Simulation summary

formula; symmetry; lab value; method; result
MgTiI4; #10; -; r2SCAN+U+rVV10; "electron effective mass along [010] 3.8 m_0; electron effective mass m_e* at 13° to [101] 5.4 m_0; electron effective mass m_e* at 13° to [10−1] 6.8 m_0"
hexagonal barium cobaltite; -; -; r2SCAN+U; conduction-band effective mass along c 6.9 m_0
Rb2TlFeO4; I-4; -; r2SCAN+U; "electron effective mass in the ab plane 0.58 m_0; conduction-band effective mass along c 0.92 m_0"
BaCaWF7; #14; -; r2SCAN+U; "effective electron mass at 15° to the a direction 0.54 m_0; electron effective mass along [010] 0.56 m_0; electron effective mass along a direction 15° from the reciprocal axis c* 0.59 m_0"
K3BiPu2S6; #12; -; r2SCAN+rVV10; "a-axis electron effective mass 8.7 m_0; electron effective mass along [010] 23 m_0"
LiCu2BP2O8(OH)2; #15; -; DFT (r2SCAN); "conduction-band effective mass along c 3.9 m_0; electron effective mass along [010] 26 m_0; a-axis electron effective mass 34 m_0"
RbTlY2S4; #187; -; r2SCAN+rVV10; electron effective mass in the ab plane 0.59 m_0
Gd3UO4Cl4; #25; -; r2SCAN+U; "electron effective mass along [010] 1.7 m_0; a-axis electron effective mass 1.7 m_0; conduction-band effective mass along c 24 m_0"
RuO(SO4); #15; -; DFT (r2SCAN); "conduction-band effective mass along c 0.28 m_0; electron effective mass m* parallel to the reciprocal axis a* 12 m_0; electron effective mass along [010] 19 m_0"
Tl2VI2Br4; #71; -; r2SCAN+U+rVV10; "electron effective mass along [010] 8.3 m_0; a-axis electron effective mass 9.0 m_0; conduction-band effective mass along c 9.3 m_0"
AgCrO3F; C2/m; -; DFT (r2SCAN); "electron mass 4° off the c-axis 2.7 m_0; electron effective mass along [010] 6.9 m_0; m_e* (4° from a*) 10 m_0"
silicon carbide; #186; "SiC (4H, P63mc): electron mass 0.33 m_e (along c, M-L direction); SiC (6H, P63mc): electron mass 0.42 m_e (in the basal plane, geometric mean of the M-Gamma and M-K masses)"; DFT (r2SCAN); "electron effective mass in the ab plane 0.35 m_0; conduction-band effective mass along c 0.70 m_0"
K3Mo2O6F3; #194; -; DFT (r2SCAN); "electron effective mass in the ab plane 3.9 m_0; conduction-band effective mass along c 18 m_0"
Sr5Bi2Te2S6; #164; -; r2SCAN+rVV10; electron effective mass in the ab plane 0.18 m_0
TlCa2TaO6; #146; -; DFT (r2SCAN); "electron effective mass in the ab plane 0.73 m_0; conduction-band effective mass along c 0.65 m_0"
BaPoTeO6; #149; -; DFT (r2SCAN); "electron effective mass in the ab plane 1.1 m_0; conduction-band effective mass along c 4.0 m_0"
barium orthothiophosphate; #166; -; r2SCAN+rVV10; "electron effective mass in the ab plane 0.38 m_0; conduction-band effective mass along c 0.64 m_0"
Bi3O5; #2; -; DFT (r2SCAN); "electron mass 6° off the c-axis 0.62 m_0; electron effective mass m* along a direction tilted 12° from the reciprocal axis b* 2.0 m_0; effective electron mass at 11° to the a direction 8.3 m_0"
K2Tl2SnBr6; C2/m; -; r2SCAN+rVV10; "electron effective mass along a direction 12° from the reciprocal axis c* 0.36 m_0; electron effective mass along [010] 0.39 m_0; effective electron mass at 12° to the a direction 1.7 m_0"
USeCl; P-1; -; r2SCAN+rVV10; "effective electron mass at 22° to the a direction 0.91 m_0; electron effective mass m_e* at 14° to [01−1] 1.8 m_0; electron effective mass m_e* at 4° to [1−1−1] 2.5 m_0"
CsSrHoCl6; #149; -; r2SCAN+rVV10; "electron effective mass in the ab plane 3.5 m_0; conduction-band effective mass along c 5.3 m_0"
Cs2MgPu2Se6; #12; -; r2SCAN+rVV10; "electron effective mass along [010] 8.8 m_0; a-axis electron effective mass 11 m_0"
vanadyl arsenate; #62; -; DFT (r2SCAN); "conduction-band effective mass along c 5.1 m_0; electron effective mass along [010] 6.0 m_0; a-axis electron effective mass 7.3 m_0"
CrMo2Se2S4; #160; -; r2SCAN+rVV10; electron effective mass in the ab plane 1.1 m_0